First-principles data

crystal; system; functional; remark; result
the reaction CH3CH(CH3)OH* → CH3CH(CH2)OH* + H* on Ru(0001) precovered with 5.9 CH3 per nm²; 1.02 nm² cell; rev-vdW-DF2; this method missed its lab check on clean surfaces' barriers; "intrinsic activation energy of the surface step, from the adsorbed reactant 0.88 eV; transition-state energy relative to that on the clean surface, both referenced to the gas phase 0.60 eV"
splitting of surface-bound RuF4 into adsorbed RuF3 and one fluorine adatom on the aluminum-terminated (100) face of RuAl precovered with 7.4 carbon atoms per square nanometer; 1.07 nm² surface supercell; RPBE//rev-vdW-DF2; "the surface itself rearranges; the layer rearranges into a lower form than its reference; the layer has a lower arrangement that the search missed; counts from the reactant's rearranged layer; the search may have missed a lower arrangement of the layer; further bonds break past the saddle"; intrinsic activation energy of the surface step, from the adsorbed reactant 0.28 eV
reaction Rh(hfac)(CO)2* → Rh(hfac)(CO)* + CO* on Rh(111) precovered with 5.7 NH per nm²; 1.57 nm² cell, hfac: hexafluoroacetylacetonate; optB88-vdW//rev-vdW-DF2; the same calculation in rev-vdW-DF2 missed its lab check on clean surfaces' barriers; "intrinsic activation energy of the surface step, from the adsorbed reactant 0.36 eV; E_TS − E(gas-phase reactant) -2.58 eV; transition-state energy relative to that on the clean surface, both referenced to the gas phase 0.46 eV"
dissociation of adsorbed CH3OH into adsorbed CH3O and H on CO-precovered Ir(111) (3.9 CO per nm²); 1.03 nm² surface supercell; rev-vdW-DF2; this method missed its lab check on clean surfaces' barriers; "intrinsic activation energy of the surface step, from the adsorbed reactant 0.73 eV; reverse reaction barrier with respect to separately adsorbed products 0.43 eV; transition-state energy relative to that on the clean surface, both referenced to the gas phase 0.15 eV"
dissociation of adsorbed CH3CH2OH into adsorbed CH2CH2OH and H on O-precovered Mo(110) (10.7 O atoms per nm²); 1.12 nm² surface supercell; optB88-vdW//rev-vdW-DF2; "the same calculation in rev-vdW-DF2 missed its lab check on clean surfaces' barriers; the layer has a lower arrangement that the search missed; the layer rearranges into a higher form than its reference, and a lower one may exist"; "intrinsic activation energy of the surface step, from the adsorbed reactant 1.13 eV; transition-state energy relative to that on the clean surface, both referenced to the gas phase 0.14 eV"